Calculated properties

[PBEsol] C, nanosheet, +1% uniaxial strain in its plane, at right angles to a shortest lattice vector (remark: doubtful): work function Φ = 4.4 eV
[PBE] SnSSe, nanosheet, on the lattice of WSSe: work function Φ = 5.2 eV
[revPBE] TaTe2, nanosheet: work function Φ = 4.3 eV
[PBEsol] TaSe2, nanosheet, on the lattice of TaS2: work function Φ = 4.8 eV
[PBEsol] TiSn2Se6, nanosheet, -1.5% uniaxial strain along a shortest lattice vector: work function Φ = 5.7 eV
[PBE] ReWSe4, sheet: work function Φ = 4.7 eV
[r2SCAN] Hf3TaSe8, nanosheet: work function Φ = 5.0 eV
[PBEsol] WReO6, nanosheet (remark: doubtful): work function Φ = 6.7 eV
[PBEsol] PdTa2S5Se, nanosheet, +3% uniaxial strain along a shortest lattice vector (remark: doubtful): work function Φ = 5.5 eV
[PBE] WZrS4, nanosheet: work function Φ = 6.0 eV
[LDA] TiBr3, nanosheet, -1.5% biaxial strain in its plane: work function Φ = 5.0 eV
[PBEsol] Y2CNIBr, nanosheet (remark: doubtful): work function Φ = 4.6 eV
[WC] Mo2ReS3Se3, sheet (remark: doubtful): work function Φ = 4.1 eV
[PBEsol] NbSe2, nanosheet, on the lattice of MoSe2: work function Φ = 5.4 eV
[PBEsol] Sn2Ge2S4TeSe3, sheet (remark: doubtful): work function Φ = 5.6 eV
[r2SCAN] PdBr2, nanosheet, on the lattice of NiBr2: work function Φ = 5.5 eV
[PBEsol] Sn2SeTe3, nanosheet, on the lattice of W2SeTe3 (remark: doubtful): work function Φ = 5.0 eV
[PBEsol+SOC] HfNbSe4, nanosheet: work function Φ = 5.0 eV
[PBE] SbVTe4, sheet: work function Φ = 5.0 eV
[PBEsol] WMoTe4, sheet: work function Φ = 4.5 eV
[PW91] ZnSc2S4, nanosheet (remark: doubtful): work function Φ = 6.7 eV
[PBEsol] ZrSnSe4, sheet, -1.2% biaxial strain in its plane: work function Φ = 5.8 eV
[r²SCAN+rVV10] NbS2, nanosheet: work function Φ = 6.2 eV
[PBE] CuO, sheet: work function Φ = 4.9 eV
[r2SCAN] TaMoS4, nanosheet, +4.5% biaxial strain in its plane: work function Φ = 6.2 eV
[PBE] W2SSe3, nanosheet, +1% biaxial strain in its plane: work function Φ = 5.1 eV
[PBE] ZrTiSb2Br2, nanosheet, on the lattice of ZrTiAs2Br2: work function Φ = 4.7 eV
[LDA] TiSnSe4, nanosheet, -1.5% biaxial strain in its plane: work function Φ = 5.6 eV
[r2SCAN] TiSSe, nanosheet: work function Φ = 5.6 eV
[LDA] ZrMoSe2Te2, nanosheet, on the lattice of ZrVSe2Te2 (remark: doubtful): work function Φ = 4.9 eV
[PBEsol] MoReS4, nanosheet, +2.4% biaxial strain in its plane: work function Φ = 4.4 eV
[PBE] SnCuO2, sheet (remark: doubtful): work function Φ = 5.2 eV